Computed values

Ta4NbC5 (space group P-6m2), on the lattice of Ta4NbN5 / r2SCAN meta-GGA / bulk modulus: 381 GPa
LiBaPrTeO6 (space group F-43m) / DFT (PBE) / mean atomic volume: 13.0 A^3/atom
MoSe2, sheet, on the lattice of MoS2 / SevenNet-0+D3(BJ) (machine-learned potential) / frequency of the lowest Γ-point optical mode (negative values denote imaginary frequencies): 124.1 cm⁻¹
PbWS3Se (space group P3m1) / DFT-LDA / density of electronic states g(E) within roughly 0.2 eV on either side of the Fermi level: 0.683 states/eV per atom
luzonite-type As4Ga3In, on the lattice of Al3InAs4 / r2SCAN meta-GGA / mean nearest-neighbour (NN) spacing: 2.488 Å / average nearest-neighbor distance at the 4-coordinate Ga site: 2.472 Å
BST 50/50 (space group Amm2), +2.4% biaxial strain in the (001) plane / r2SCAN meta-GGA / strain energy Es: 15.36 meV per atom / mean in-plane normal stress in the tension-positive convention: 7.826 GPa
Ba3F2In2O5 (space group I4/mmm) / DFT (PBEsol) / mean atomic volume: 16.5 A^3/atom
CoFe5NiPt (space group P4/mmm), -0.8% uniaxial strain along [010] / DFT (PBE) / net magnetic moment μ: 1.92 μB/atom